Compound; Space group; Method; ΔEf [eV per atom]; experiment
monoclinic La2O2(O2); C2/m; hybrid DFT (HSE06); -2.99; -
Ni5Os2; C2/c; DFT (r2SCAN); 0.11; -
CdZn2O3; Imm2; DFT (r2SCAN); -1.46; -
rhombohedral LaRhF6; R-3; DFT (r2SCAN); -3.07; -
SrCu3As2; C2/m; DFT (r2SCAN); -0.50; -
hexagonal TaNi6In; P6_3/mmc; r2SCAN+rVV10; -0.20; -
tetragonal Fe4Zn5; I4/mmm; DFT (r2SCAN); -0.01; -
defect chalcopyrite mercury thiogallate; I-4; DFT (r2SCAN); -0.67; -
RaNiO2; Cmcm; r2SCAN+U; -1.92; -
tetragonal copper magnesium tin selenide; I-42m; hybrid DFT (HSE06); -0.66; -
hexagonal manganese antimonide; -; DFT (r2SCAN); -0.23; formation enthalpy -27.2 kJ/mol, or -0.141 eV/atom (hexagonal, 298 K)
rhombohedral Ho6PuO12; R-3; DFT (r2SCAN); -3.74; -
cubic Bi4Ir6O19; I23; DFT (r2SCAN); -0.96; -
rhombohedral Ho2CCl2; R-3m; rev-vdW-DF2; -1.71; -
CrB-type YGe; Cmcm; DFT (r2SCAN); -0.98; -
monoclinic YCuW2O8; P2/c; DFT (r2SCAN); -2.47; -